Calculated properties

With ωB97M-V//r2SCAN+rVV10, we obtain for the reaction O-H* + Si3H8 → O-SiH(SiH3)2* + H2 on SiOCH, modeled as methylated amorphous SiO2 with 2.8 Si-CH3 and 1.4 OH per nm² (lateral cell area: 1.45 nm²) (remark: r2SCAN+rVV10 missed its lab check on barriers; one patch of a glass that a learned potential made; the slab may have a lower form) a reaction barrier from the adsorbed state of 1.76 eV and a TS energy relative to separated reactants of 1.19 eV.

With rev-vdW-DF2//r2SCAN+rVV10, we obtain for the reaction SiHCl3(g) → SiHCl2* + Cl* (dissociative adsorption; the two halves go to the two atoms of one dimer) at whichever two nearby dimer atoms give the lowest path (bare Si and bare Si) on clean Si(001)-(2×1) under +1.5% biaxial strain (2.44 nm² slab cell) (remark: r2SCAN+rVV10 missed its lab check on barriers; a barrierless path may exist) an energy barrier measured from the adsorbed state of 0.14 eV, a transition state energy with respect to the isolated reactants of -0.25 eV, a reverse activation barrier E_a(rev) of 2.07 eV and an overall activation energy, largest rise from any state to a later one of 0.14 eV.